Computed values

MoWS4 (P-6m2), biaxial ε∥ = +1.2%, (0001) plane
functional: r2SCAN meta-GGA
electron effective mass: 0.65 m_e

γ-Si3N4 (Fd-3m)
functional: BLYP
electron effective mass: 0.39 m_e
experimental value: Si3N4 (amorphous): electron mass 0.5 m_e (film, approximate value)

CuNaO (I4/mmm)
functional: PBEsol+U
electron effective mass: 0.62 m_e

TaAlBa2O6 (Fm-3m)
functional: WC
remark: doubtful
electron effective mass: 0.90 m_e